[DFT-r2SCAN] trizinc tellurate (space group R-3, No. 148): net magnetization = 0.00 Bohr magnetons per atom